Calculated properties

| compound | case | theory | backward pull on the Si atom 44.91 fs into the trajectory [eV/Å] | backward pull on the Si atom 55.17 fs into the trajectory [eV/Å] | backward pull on the Si atom 65.16 fs into the trajectory [eV/Å] | backward pull on the Si atom 75.88 fs into the trajectory [eV/Å] | backward pull on the Si atom 87.8 fs into the trajectory [eV/Å] | backward pull on the Si atom 100.85 fs into the trajectory [eV/Å] |
|---|---|---|---|---|---|---|---|---|
| Br-Si(100)(2×1) with one Si-Br bond on each dimer atom | recoil ejection of Si from the surface, kick along the outward normal to Si, 4 Si-Si bonds to the surface, 3.31 Å below the highest atom, 1.18 nm² cell at 0 K, one trajectory at 17.93 eV recoil | r²SCAN molecular dynamics | 0.26 | -0.01 | 1.01 | 1.16 | 1.03 | 0.46 |